Simulation summary

According to r2SCAN, PdSrBaO2Se [I4/mmm, no. 139] has a volume of 20.1 Å³ per atom.
According to PET-OMAD-S (machine-learned potential), Al2Ru3Mo [P4/mmm, no. 123] has an E_f of -0.46 eV/atom.